When AlIn2Sb3 [Imm2] is calculated with DFT-HSE06, the calculated E_g is 0.88 eV.
When Sr2GeO4 (strontium orthogermanate) [Fddd] is calculated with HISS, the calculated E_g is 6.15 eV.
When BaGeO3 [P212121] is calculated with DFT-HSE06, the calculated E_g is 5.53 eV.
When RhRuZr4 [P4/mmm] is calculated with optB88-vdW, the calculated E_g is 0.00 eV.
When Pb4CdS5 [I4] is calculated with DFT-r2SCAN, the calculated E_g is 1.26 eV.
We ran optPBE-vdW on a (11-20) slab of Pb2O3 (dilead trioxide) [R-3] (11.5 Å slab) and found that its calculated E_g is 1.19 eV.
We ran HISS on the AgW6 (10-10) surface [R-3] (6.9 Å slab) and found that its calculated E_g is 0.00 eV.
We ran BEEF-vdW on SnHgCu2Se3S [Cm] and found that its calculated E_g is 0.00 eV.